Q: What does HSE06 give for the (11-20) facet of ZnCdTe₂ (space group P3m1) (9.0 Å film)?
A: The ionization potential is 5.9 eV.

Task: estimate the PBE+D3 result for an atomically thin sheet of rhombohedral Bi₂Se₃ (space group R-3m) (2 layers).
Answer: ionization potential 5.6 eV

Q: What does HSE03 give for an atomically thin sheet of PtS₂ (space group P-3m1) (1 layer)?
A: The ionization potential is 7.0 eV.

Q: What does PBE+D3 give for the (110) facet of zinc blende GaSb (space group F-43m) (17.6 Å film)?
A: The ionization potential is 4.5 eV.
Experiment gives it an ionisation energy of 4.76 eV (single crystal, (110) face, photoelectric threshold).

Q: What does HSE06@PBE give for a neutral hydrogen monovacancy (VH) in a sheet of Si₃H (32-atom cell)?
A: The ionization potential is 5.0 eV.

Q: What does r2SCAN give for the (110) facet of Rb₂ClBr (space group P4/mmm) (5.8 Å film)?
A: The ionization potential is 5.7 eV.

Task: estimate the PBE result for the (100) facet of Nb₂S₅ (space group C2) (15.6 Å film).
Answer: ionization potential 6.3 eV

Task: estimate the PBE result for the (0001) facet of GaSr₃N₃ (space group P6₃/m) (5.4 Å film).
Answer: ionization potential 3.3 eV

Q: What does PBE0@PBE give for the (010) facet of cotunnite-type CaH₂ (5.3 Å film)?
A: The ionization potential is 5.3 eV.

Q: What does PBEsol give for the (100) facet of SnTiO₄ (space group I-4m2) (5.8 Å film)?
A: The ionization potential is 6.4 eV.

Task: estimate the PBE result for the (11-20) facet of Zn₃GeO₄ (space group R3m) (8.5 Å film).
Answer: ionization potential 5.5 eV

Task: estimate the HSE06@PBE result for the (11-20) facet of Be₂MgAs₂ (space group P-3m1) (3.8 Å film).
Answer: ionization potential 5.7 eV

Task: estimate the r2SCAN result for a sheet of InSe.
Answer: ionization potential 6.2 eV

Q: What does LDA give for the (11-20) surface of ScCu2AlO4 (space group P-3m1) (4.5 Å film)?
A: The ionization potential is 4.5 eV.

Task: estimate the PBEsol result for the (11-20) facet of Pb₃SSeTe (space group P3m1) (6.5 Å film).
Answer: ionization potential 4.6 eV

Task: estimate the PBEsol result for an atomically thin sheet of MoSSe (space group P-3m1) (3 layers) (remark: doubtful).
Answer: ionization potential 4.5 eV

Task: estimate the HSE06 result for the (11-20) facet of Sn₂SeTe (space group R-3m) (4.3 Å film).
Answer: ionization potential 5.1 eV

Q: What does PBE give for the (11-20) surface of YScAlN3 (space group P3m1) (7.9 Å film)?
A: The ionization potential is 3.1 eV.

Q: What does HSEsol give for an atomically thin sheet of BiSbTe₃?
A: The ionization potential is 5.6 eV.

Q: What does HSE06@PBE give for the (11-20) facet of NbYN₂S (space group P-6m2) (5.5 Å film)?
A: The ionization potential is 6.0 eV.

Q: What does PBE+D3(BJ) give for an atomically thin sheet of Pt₂SnS₆ (space group P-31m) (2 layers)?
A: The ionization potential is 6.1 eV.

Q: What does PBE give for the (100) surface of SnSi2Ge3 (space group I-4m2) (6.1 Å film, hydrogen-capped)?
A: The ionization potential is 4.5 eV.

Task: estimate the r2SCAN result for a tin substitutional on boron (SnB) in a sheet of BN (1 in 16) (remark: doubtful).
Answer: ionization potential 5.4 eV

Task: estimate the r2SCAN+rVV10 result for an atomically thin sheet of 1T-Sc₂CCl₂ (1 layer).
Answer: ionization potential 6.2 eV